Compound  Symmetry  Functional  Elastic modulus c$_{16}$ [GPa]
defect chalcopyrite CdGa2Se4  I-4  r2SCAN+rVV10  -1.2